Simulation summary

At the r2SCAN+rVV10 level, Al0.75Sc0.25N in the flat-layer P6_3/mmc-type hexagonal structure (planarity imposed), 8.33% of cation sites occupied by B (pinned to the wurtzite polymorph's (0001) surface mesh, biaxial in-plane strain of +3%, cation disorder from a single Al32Sc12B4N48 SQS) (remark: not checked against measurements) shows an energy relative to the wz film of 116.8 meV per formula unit.